Simulation summary

1. Rb16K7CrRh8Cl48 (space group P1, no. 1): HSEsol computed E_gap 2.1 eV
2. mullite-type Bi2Ga4O9: DFT-HSE06 magnetization M 0.0 μB/atom
3. orthorhombic LaRhO3: r²SCAN+rVV10 magnetization M 0.0 μB/atom
4. Zr2Ga3 (space group Fdd2, no. 43): DFT-PBEsol formation energy per atom -0.7 eV per atom
5. Mg4Ag3Sn (space group Im-3m, no. 229): DFT-r2SCAN magnetization M 0.0 μB/atom
6. Al2Te2Se (space group Imm2, no. 44): DFT-HSE06 computed E_gap 2.8 eV
7. CuCdAlTe3 (space group Cm, no. 8): the study of doping limits (r²SCAN, against HSE06's band edges) n-type doping limit below the CBM 0.69 eV, p-type doping limit above the VBM -0.06 eV
8. (210) Ta2N surface (space group P42/mnm, no. 136): DFT-r2SCAN (remark: perhaps lowered by a distortion) surface energy γ 2.5 J m-2
9. InVCl3 (space group P63cm, no. 185): DFT-HSE06 computed E_gap 3.4 eV
10. Pb5ZrTi4O15 (space group Cmm2, no. 35): G₀W₀@r²SCAN, before the exciton computed fundamental gap from G0W0 without electron–hole interaction 3.63 eV
11. ordered Cd0.5Zn0.5Te (space group I-42d, no. 122), neutral Zn vacancy, Zn-rich: DFT-r2SCAN defect formation energy 2.7 eV
12. Cu2HgSiTe3S (space group Cm, no. 8), N at an interstitial site: r²SCAN+rVV10, against HSE06's band edges donor energy level below the bottom of the conduction band 0.71 eV, acceptor ionisation energy (EA − EV) 0.49 eV, ionization energy of the deepest defect level, measured from the nearer band edge 0.29 eV